Simulation summary

Q: What does HSE give for GdBO3 (C2/c)?
A: The computed Eg^dir is 7.01 eV and the computed E_gap with SO coupling is 6.83 eV.